Task: estimate the DFT (r2SCAN) result for orthorhombic ZnAlVO5 (Pnnm).
Answer: net magnetic moment 0.0 μB/atom

Q: What does DFT (r2SCAN) give for monoclinic Li2Ta7C6N2 (C2/m)?
A: The formation energy is -0.7 eV/atom.